Calculated properties

DFT (PBE) predicts that VTiSi₂ (Cmmm) (in the HfTiSi₂ lattice) (remark: doubtful) has an average electron speed at the Fermi level of 2.656 10⁵ m/s.